[transition-state theory on rev-vdW-DF2//r2SCAN+rVV10 (no better than guessing on published processes)] TiN(111) with a full O layer on the sites of the next N layer and one third of the O terminated by H, versus amorphous SiO₂ (4.1 OH/nm²), initial uptake of dicarbonyl(cyclopentadienyl)(ethyl)ruthenium with no inhibitor, precursor at 10 Pa (remark: this method missed its lab check on sticking probabilities; first steps on ideal surfaces, not a film's selectivity; one patch of a glass that a learned potential made; the slab has a lower form; this approach missed its lab check on selectivity; uptake on SiO2 is rough; uptake on oxidised TiN is rough): log10 of the uptake rate on oxidised TiN over that on SiO2 (150 °C) = -11.0, log10 of the uptake rate on oxidised TiN over that on SiO2 (250 °C) = -9.2, log10 of the uptake rate on oxidised TiN over that on SiO2 (350 °C) = -8.0